Computed values

## Ni<sub>2</sub>GeSi (Pmn2<sub>1</sub>, no. 31), +2% biaxial strain in the (010) plane
DFT (PBE) results
electronic density of states near the Fermi level (within about 0.2 eV): 0.295 states/eV per atom

## Ge<sub>4</sub>As<sub>2</sub>BrI (Cm, no. 8)
rSCAN results
remark: doubtful
electronic density of states near the Fermi level (within about 0.2 eV): 0.030 states/eV per atom

## Ti<sub>2</sub>LaSbO<sub>6</sub> (Cm, no. 8), at 4 GPa
SCAN results
electronic density of states near the Fermi level (within about 0.2 eV): 0.113 states/eV per atom

## Bi<sub>8</sub>AuPd (C222, no. 21), -1% biaxial strain in the (100) plane
rev-vdW-DF2 results
electronic density of states near the Fermi level (within about 0.2 eV): 0.577 states/eV per atom

## hcp Pt, +1.5% biaxial strain in the (0001) plane
DFT (PBEsol) results
electronic density of states near the Fermi level (within about 0.2 eV): 2.097 states/eV per atom
mean magnitude of the group velocity on the Fermi surface: 3.362 10⁵ m/s
strain energy per atom: 9.816 meV per atom
average in-plane stress (tensile positive): 5.862 GPa

## GeBi<sub>2</sub>Se<sub>2</sub>Te<sub>2</sub> (R-3m, no. 166)
DFT (PBEsol) results
electronic density of states near the Fermi level (within about 0.2 eV): 0.412 states/eV per atom

## Tl<sub>4</sub>AsF (R-3m, no. 166), +2% uniaxial strain along [11-20]
DFT (PBE) results
remark: doubtful
electronic density of states near the Fermi level (within about 0.2 eV): 0.374 states/eV per atom

## half-Heusler CuMgSb
PW91 results
electronic density of states near the Fermi level (within about 0.2 eV): 0.148 states/eV per atom